{"formula": "Nb2VSi2", "sg": "P4/mbm", "case": "(100) surface, 13.0 Å film", "xc": "DFT-HSE06", "remark": "doubtful: it includes the strain energy of another functional's geometry", "surface energy [J m⁻²]": 2.82}
{"formula": "Y5Sc3As4P4", "sg": "C2/m, No. 12", "xc": "PET-OMAD-S (machine-learned potential)", "enthalpy of formation [eV atom⁻¹]": -1.56}
{"formula": "Sc3Hf3Ti2N8", "sg": "R-3m, No. 166", "xc": "SevenNet-0 (machine-learned potential)", "V/N [Å3/atom]": 11.1}
{"formula": "SnGe5Si5C", "sg": "Cm", "xc": "DFT-PBEsol", "enthalpy of formation [eV atom⁻¹]": 0.26}
{"formula": "Ba4P2S", "sg": "I41/amd, No. 141", "case": "antimony-for-phosphorus substitution (Sb_P), 1 out of 8", "xc": "DFT-PBEsol", "substitution energy E_sub [eV]": 0.34}
{"formula": "ZrCuGaGe", "sg": "P4/nmm, No. 129", "case": "neutral germanium vacancy (V_Ge), 32-atom simulation cell", "xc": "optPBE-vdW", "DOS within ~0.4 eV of EF [states/eV per atom]": 0.552}
{"formula": "HfPtPd2Te8", "sg": "P3m1", "xc": "DFT-PBEsol", "DOS within ~0.4 eV of EF [states/eV per atom]": 0.438}
{"formula": "La5Ag4Cu", "sg": "P4/mmm", "xc": "r2SCAN+rVV10", "DOS within ~0.2 eV of EF [states/eV per atom]": 0.886}
{"formula": "Sn3Ge2Se10", "sg": "P-3m1, No. 164", "case": "neutral germanium antisite on the selenium site (Ge_Se) (site 5 of 5), 45-atom cell, chemical potentials of the pure elements", "xc": "DFT-HSE06", "remark": "doubtful: it includes the strain energy of another functional's geometry", "defect formation energy [eV]": -0.70}
{"formula": "PtCu3", "sg": "P63/mmc", "xc": "DFT-r2SCAN", "DOS within ~0.2 eV of EF [states/eV per atom]": 0.340}
{"formula": "Ti3Ta2Nb2Ru7", "sg": "Pm, No. 6", "case": "neutral tantalum vacancy (V_Ta) (site 1 of 2), 28-atom simulation cell", "xc": "DFT-r2SCAN", "average displacement of first-nearest-neighbor atoms away from the defect site [Å]": -0.030, "maximum displacement of a host atom from its unrelaxed position [Å]": 0.314}
{"formula": "SrCr2As2", "sg": "I4/mmm", "case": "neutral Cr interstitial, 25-atom cell", "xc": "DFT-r2SCAN", "remark": "not the ground state; doubtful", "maximum displacement of a host atom from its unrelaxed position [Å]": 0.704}
{"formula": "Rb2TiBr4I2", "sg": "C2/m, No. 12", "xc": "DFT-HSE06", "shortest interatomic contact [Å]": 2.492}
{"formula": "Pt5SSe4Te5", "sg": "P3m1", "case": "P substituting for Se (site 4 of 4), 1 in 12", "xc": "SOGGA11", "remark": "doubtful: it includes the strain energy of another functional's geometry", "substitution energy E_sub [eV]": -0.25}
{"formula": "V8O", "sg": "P42/mnm", "xc": "r2SCAN+D3(BJ)", "DOS within ~0.4 eV of EF [states/eV per atom]": 0.855}
{"formula": "Ca8Sb5Te", "sg": "I-4, No. 82", "case": "neutral antimony vacancy (V_Sb) (site 1 of 2), 28-atom simulation cell", "xc": "DFT-HSE06", "remark": "doubtful: the average over energy may be far from the value at the Fermi level itself, and can even change the other way", "DOS within ~0.4 eV of EF [states/eV per atom]": 0.102}
{"formula": "HfV3Al2C2", "sg": "P3m1", "case": "Mo substituting for V (site 3 of 3), 1 in 12", "xc": "SOGGA11", "DOS within ~0.4 eV of EF [states/eV per atom]": 0.579}
{"formula": "La3Ni2Au2", "sg": "P-1, No. 2", "xc": "DFT-PBEsol", "DOS within ~0.4 eV of EF [states/eV per atom]": 0.749}
{"formula": "Zr2Te", "sg": "C2/m, No. 12", "case": "(100)-oriented surface, film thickness 15.2 Å", "xc": "DFT-r2SCAN", "DOS within ~0.2 eV of EF [states/eV per atom]": 0.843}
{"formula": "Mg3Sc2Co2", "sg": "P2/m", "xc": "r2SCAN+rVV10", "DOS within ~0.4 eV of EF [states/eV per atom]": 0.687}
{"formula": "Hf3VFe8", "sg": "R3m, No. 160", "case": "neutral vanadium antisite on the hafnium site (next to 12 Fe, 1 Hf and 3 V), 36-atom simulation cell", "xc": "DFT-r2SCAN", "remark": "doubtful", "DOS within ~0.4 eV of EF [states/eV per atom]": 0.668, "spin polarisation in the vicinity of the Fermi level [%]": -10.98, "total spin moment per cell [Bohr magnetons]": 44.59, "largest on-site spin moment [Bohr magnetons]": 2.555}
{"formula": "Hf2Ti2CN3", "sg": "P4/mmm", "case": "B substituting for C, 1 in 4", "xc": "DFT-PBEsol", "substitution energy E_sub [eV]": 0.62}
{"formula": "dimagnesium silicate (Mg2SiO4)", "sg": "Cmc21, No. 36", "case": "cadmium-for-magnesium substitution (Cd_Mg) (4-fold site), 1 out of 20", "xc": "DFT-HSE06", "lattice parameter a [Å]": 2.772, "b-axis lattice constant [Å]": 9.421, "cell length c [Å]": 9.400, "volumetric strain based on volume per atom [%]": 1.445}
{"formula": "Ni2BiS", "sg": "Pmma, No. 51", "case": "two-dimensional crystal, 2 layers thick", "xc": "r2SCAN+rVV10", "avg. NN distance rNN [Å]": 2.282, "thickness d from the bottommost to the topmost atom [Å]": 10.15, "mean interlayer distance [Å]": 6.606}